Simulation summary

With r2SCAN, we obtain for rhombohedral PZT 50/50 (Pb2ZrTiO6) (space group R3) a formation energy of -2.61 eV per atom.
With r2SCAN, we obtain for monoclinic Li3N2H3 (space group Pm) a N–H nearest-neighbor distance of 1.02 Å and a Li–N nearest-neighbor distance of 1.93 Å.
Calculations on KNa2AgCl4 (space group Cmcm) with r2SCAN+rVV10 yield an Ag–Cl nearest-neighbor distance of 2.53 Å, a Na–Cl nearest-neighbor distance of 2.74 Å and a K–Cl nearest-neighbor distance of 3.07 Å.
With r2SCAN, we obtain for tetragonal Al2Cu2Pt2TiSc (space group P-4m2) an elastic stiffness C11 of 257 GPa, an elastic stiffness C12 of 80.3 GPa, an elastic stiffness C13 of 141 GPa, an elastic stiffness C33 of 189 GPa, an elastic stiffness C44 of 68.4 GPa and an elastic stiffness C66 of 21.5 GPa.
Calculations on monoclinic CaMgCu intermetallic (space group P21/c) with r2SCAN yield a bandwidth of hyperbolic dispersion of 0.00 eV and an average imaginary part of the interband relative permittivity (800–2500 nm) of 42.
Calculations on AlSiSe3 (space group P-31m) with r2SCAN+rVV10 yield a shear modulus of elasticity of 21.3 GPa, a Young's modulus E of 53.5 GPa, a Poisson ratio of 0.26, a crystal density of 4.25 g/cm3, a hydrostatic bulk modulus of 26.7 GPa and a universal anisotropy index A^U of 8.8.
With r2SCAN, we obtain for orthorhombic LaZnGa4 intermetallic (space group Cmcm) a mean Bader basin volume V_Bader of La of 22.4 Å^3, a mean Bader basin volume V_Bader of Zn of 16.1 Å^3 and a mean Bader basin volume V_Bader of Ga of 19.9 Å^3.
With r2SCAN, we obtain for tetragonal Mn2CoPt intermetallic (space group P4/mmm) a saturation magnetisation μ_0M_s of 1.98 T and a spin polarization of the density of states at the Fermi level of 77 %.
Calculations on orthorhombic cobalt selenide (Co2Se) (space group Cmcm) with r2SCAN+rVV10 yield an unscreened plasma energy of the conduction electrons of 3.80 eV, a minimum unscreened plasma energy over polarizations of 2.21 eV, a lowest plasmon energy ħω_pl of 18.64 eV, a plasmonic figure of merit −ε′/ε″ at 633 nm of 0.12, a solar-weighted absorptance of an optically thick sample of 45 % and a light transmittance τv of a 10 nm layer of 25 %.
Calculations on trigonal V3W2Cr4 intermetallic (space group P-3m1) with r2SCAN yield an average imaginary part of the interband relative permittivity (800–2500 nm) of 44.
With r2SCAN, we obtain for tetragonal Ag2PtIn intermetallic (space group P4/mmm) a D(EF) with spin-orbit interaction of 0.35 per eV per atom.
Calculations on rhombohedral Ba8Pd3Au intermetallic (space group R-3m) with r2SCAN+rVV10 yield a plasma frequency of 2.22 eV, a Fermi-surface rms average of vF of 3.80 ×10⁵ m/s, an electrical resistivity times electron MFP of 40.6 ×10⁻¹⁶ Ω m², a minimum plasma energy ħω_p of 2.16 eV, an ωp,max of 2.24 eV and a ρλ product along the best axis of 39.8 ×10⁻¹⁶ Ω m².
Calculations on monoclinic H2BOF3 (space group P21/c) with HSE06 yield a computed minimum vertical gap between the valence and conduction bands of 10.39 eV and a computed Eg (with SOC) of 10.39 eV.
With r2SCAN, we obtain for orthorhombic scandium oxide (Sc6O) (space group Pnma) a formation energy of -0.89 eV per atom.
Calculations on Ti2NbAlB8 (space group P6/mmm) with r2SCAN yield an unscreened plasma energy of the conduction electrons of 4.14 eV, a minimum unscreened plasma energy over polarizations of 3.56 eV, a solar-weighted absorptance of an optically thick sample of 41 %, a light transmittance τv of a 10 nm layer of 19 %, a bandwidth of hyperbolic dispersion of 0.00 eV and an average imaginary part of the interband relative permittivity (800–2500 nm) of 38.
With r2SCAN+U+rVV10, we obtain for trigonal cesium rubidium chromium bromide (Cs3RbCr2Br9) (space group P-3m1) a μ_Cr of 3.26 Bohr magnetons.